amorphous Mg64Al20Si16 oxide by DFT-r2SCAN (remark: a learned potential made the glass) => energy of formation (E_form) -2.907 eV per atom
amorphous antimony-selenium (40 at.% Sb and 60 at.% Se) by DFT-r2SCAN (remark: a learned potential made the glass) => low-frequency dielectric constant 27.3